Within MACE-MPA-0 (machine-learned potential), SrNiGa₆ (space group P4/mmm) is found to have an isotropic shear modulus μ (Hill approximation) of 32.67 GPa, a Young's modulus (Voigt–Reuss–Hill average) of 83.08 GPa, an elastic constant C11 of 103.4 GPa, an elastic constant C12 of 28.39 GPa, an elastic constant C13 of 41.91 GPa and an elastic constant C33 of 118.2 GPa. TaCr₂Mo₈ (space group C2/m) was studied in SevenNet-l3i5 (machine-learned potential), where its isotropic shear modulus μ (Hill approximation) equals 46.72 GPa, its Young's modulus (Voigt–Reuss–Hill average) equals 131.9 GPa, its Hill-averaged Poisson ratio equals 0.411, its speed of sound (longitudinal, polycrystalline) equals 5.482 km s⁻¹, its transverse sound velocity vt of the polycrystalline aggregate equals 2.127 km s⁻¹ and its elastic Debye temperature θD equals 288.6 K. Within SevenNet-0 (machine-learned potential), Cs₂SnH₅F (space group I4mm) is found to have an isotropic shear modulus μ (Hill approximation) of 7.33 GPa, a Young's modulus (Voigt–Reuss–Hill average) of 18.53 GPa, an elastic constant C11 of 25.74 GPa, an elastic constant C12 of 8.93 GPa, an elastic constant C13 of 7.91 GPa and an elastic constant C33 of 18.21 GPa. Within PET-OMat-S (machine-learned potential), Ga₄Sb₃PS₄ (space group Cm) (remark: doubtful: it relaxed to a cell whose proportions differ from the given one's by over 8%) is found to have an isotropic shear modulus μ (Hill approximation) of 15.84 GPa, a Young's modulus (Voigt–Reuss–Hill average) of 35.81 GPa, a Hill-averaged Poisson ratio of 0.130, a speed of sound (longitudinal, polycrystalline) of 2.963 km s⁻¹, a transverse sound velocity vt of the polycrystalline aggregate of 1.932 km s⁻¹ and an elastic Debye temperature θD of 212.3 K. AlInCr₂O₈ (space group P-3m1) (on the lattice of ScInCr2O8) was studied in DFT (r2SCAN), where its isotropic shear modulus μ (Hill approximation) equals 19.67 GPa, its Young's modulus (Voigt–Reuss–Hill average) equals 47.08 GPa, its elastic constant C11 equals 115.2 GPa, its elastic constant C12 equals 34.51 GPa and its elastic constant C13 equals 3.21 GPa. Within MACE-MPA-0 (machine-learned potential), Nb₅Pt₂ (space group I4/mmm) is found to have an isotropic shear modulus μ (Hill approximation) of 57.25 GPa, a Young's modulus (Voigt–Reuss–Hill average) of 156.3 GPa, an elastic constant C11 of 282.2 GPa, an elastic constant C12 of 166.5 GPa, an elastic constant C13 of 137.3 GPa and an elastic constant C33 of 294.5 GPa. Within hybrid DFT (HSE06), LaNiO₆I (space group P312) is found to have an isotropic shear modulus μ (Hill approximation) of 55.62 GPa, a Young's modulus (Voigt–Reuss–Hill average) of 146.7 GPa, an elastic constant C11 of 225.9 GPa, an elastic constant C12 of 111.8 GPa, an elastic constant C13 of 91.25 GPa and an elastic constant C33 of 184.0 GPa. Within MACE-MPA-0 (machine-learned potential), Co₃PtN (space group P-4m2) (remark: not the ground state) is found to have an isotropic shear modulus μ (Hill approximation) of 106.6 GPa, a Young's modulus (Voigt–Reuss–Hill average) of 278.9 GPa, a highest Γ-point phonon frequency of the simulation cell of 465.0 cm^-1, a Hill-averaged Poisson ratio of 0.308, a speed of sound (longitudinal, polycrystalline) of 5.652 km s⁻¹ and a transverse sound velocity vt of the polycrystalline aggregate of 2.975 km s⁻¹. Cd₄Ga₆O₁₂S (space group I-43m) was studied in SevenNet-l3i5+D3(BJ) (machine-learned potential), where its isotropic shear modulus μ (Hill approximation) equals 24.91 GPa, its Young's modulus (Voigt–Reuss–Hill average) equals 68.59 GPa, its elastic constant C11 equals 120.2 GPa, its elastic constant C12 equals 79.37 GPa, its elastic constant C44 equals 28.46 GPa and its Hill-averaged Poisson ratio equals 0.377. Within PET-MAD-S 1.6 (machine-learned potential), Ag₇Al (space group P-1) is found to have an isotropic shear modulus μ (Hill approximation) of 24.32 GPa, a Young's modulus (Voigt–Reuss–Hill average) of 66.50 GPa, a Hill-averaged Poisson ratio of 0.367, a speed of sound (longitudinal, polycrystalline) of 3.499 km s⁻¹, a transverse sound velocity vt of the polycrystalline aggregate of 1.602 km s⁻¹ and an elastic Debye temperature θD of 208.5 K. Within DFT-PBEsol, LiSc₂BiO₆ (space group R3) (R3 order with 12% unlike pairs) is found to have an isotropic shear modulus μ (Hill approximation) of 49.82 GPa, a Young's modulus (Voigt–Reuss–Hill average) of 127.1 GPa, an elastic constant C11 of 203.4 GPa, an elastic constant C12 of 94.45 GPa, an elastic constant C13 of 45.78 GPa and an elastic constant C33 of 120.7 GPa. Within PET-OMat-S (machine-learned potential), Ag₃AlS₄ (space group Pc) is found to have an isotropic shear modulus μ (Hill approximation) of 10.68 GPa, a Young's modulus (Voigt–Reuss–Hill average) of 30.16 GPa, a highest Γ-point phonon frequency of the simulation cell of 410.4 cm^-1, a ΔE vs. I-42m order of 6.952 meV/atom, a Hill-averaged Poisson ratio of 0.412 and a speed of sound (longitudinal, polycrystalline) of 4.016 km s⁻¹. Within MACE-MPA-0 (machine-learned potential), LaCuN₃ (space group R-3m) is found to have an isotropic shear modulus μ (Hill approximation) of 41.31 GPa, a Young's modulus (Voigt–Reuss–Hill average) of 113.9 GPa, a highest Γ-point phonon frequency of the simulation cell of 359.3 cm^-1, a Hill-averaged Poisson ratio of 0.379, a speed of sound (longitudinal, polycrystalline) of 5.715 km s⁻¹ and a transverse sound velocity vt of the polycrystalline aggregate of 2.522 km s⁻¹. PbSnGePAs (space group P1) was studied in PET-MAD-S 1.6 (machine-learned potential), where its isotropic shear modulus μ (Hill approximation) equals 12.87 GPa, its Young's modulus (Voigt–Reuss–Hill average) equals 35.21 GPa, its Hill-averaged Poisson ratio equals 0.368, its speed of sound (longitudinal, polycrystalline) equals 3.150 km s⁻¹, its transverse sound velocity vt of the polycrystalline aggregate equals 1.439 km s⁻¹ and its elastic Debye temperature θD equals 161.0 K. Within rVV10, C10H8Br2F2N2Pd (space group P-1) is found to have an isotropic shear modulus μ (Hill approximation) of 4.00 GPa, a Young's modulus (Voigt–Reuss–Hill average) of 10.94 GPa and a Hill-averaged Poisson ratio of 0.366. Zr₂MnFeIr₂Al₂ (space group P-4m2) was studied in r2SCAN+rVV10 (remark: doubtful), where its isotropic shear modulus μ (Hill approximation) equals 61.94 GPa, its Young's modulus (Voigt–Reuss–Hill average) equals 166.0 GPa, its elastic constant C11 equals 281.0 GPa, its elastic constant C12 equals 86.49 GPa, its elastic constant C13 equals 153.5 GPa and its elastic constant C33 equals 210.8 GPa.